First-principles data

At the GGA-PBEsol level, Na2TiWO6 in P4/mmm shows an average volume per atom of 12 A^3/atom.

According to EAM (force field), Co6PtNi in P-6m2 has an average volume per atom of 11 A^3/atom.